Computed values

Crystal	Space group	Method	Theoretical bandgap energy [eV]
K$_{3}$SrAlO$_{4}$	C2, #5	DFT-PBE	2.1